Simulation summary

orthorhombic ordered Mg₀.₂Zn₀.₈Se₀.₈Te₀.₂ (No. 44), (010)-oriented surface, t_film = 8.2 Å
functional: DFT-LDA
remark: doubtful: it includes the strain energy of another functional's geometry
surface energy: 0.5 J/m2

monoclinic NbW₃Mo₆ (No. 11), (010)-oriented surface, t_film = 6.7 Å
functional: GGA-PBEsol
surface energy: 3.3 J/m2

tetragonal Sc₅Pt₄Ga (No. 123), (110)-oriented surface, t_film = 4.6 Å
functional: vdW-DF-C09
remark: doubtful: it includes the strain energy of another functional's geometry
surface energy: 1.7 J/m2

BaYBi (I4/mmm), (100) surface, 9.8 Å film
functional: PET-OMAD-S (machine-learned potential)
surface energy: 0.6 J/m2

Ga3NP2 (Imm2), (010) surface, 5.5 Å film
functional: HSE06 hybrid DFT
surface energy: 1.0 J/m2

CaScCu2Ga2 (P-3m1), (11-20) surface, 4.3 Å film
functional: r2SCAN+D3(BJ)-ATM
surface energy: 1.5 J/m2

tetragonal Ni₂AuIn₂ (No. 127), (101)-oriented surface, t_film = 12.0 Å
functional: HSE06 hybrid DFT
remark: doubtful: it includes the strain energy of another functional's geometry
surface energy: 1.2 J/m2

hexagonal GdPtP (No. 187), (112̄0)-oriented surface, t_film = 6.2 Å
functional: r2SCAN meta-GGA
remark: doubtful: it includes the strain energy of another functional's geometry
surface energy: 1.5 J/m2

Cu5Al4 (I4/mmm), (110) surface, 11.1 Å film
functional: HSE06 hybrid DFT
remark: doubtful: it includes the strain energy of another functional's geometry
surface energy: 1.4 J/m2

monoclinic Sc₄Te₄Se (No. 12), (110)-oriented surface, t_film = 7.5 Å
functional: r2SCAN meta-GGA
surface energy: 0.9 J/m2

rhombohedral Hf₂ZnN (No. 166), (112̄0)-oriented surface, t_film = 8.0 Å
functional: GGA-PBEsol
surface energy: 2.2 J/m2

La2AgP2O (C2/m), (110) surface, 12.1 Å film
functional: HSE06 hybrid DFT
surface energy: 1.0 J/m2